Calculated properties

Within r²SCAN, MoCr₃ (Fm3̄m) is found to have a magnetic moment per atom of 0.0 μB per atom.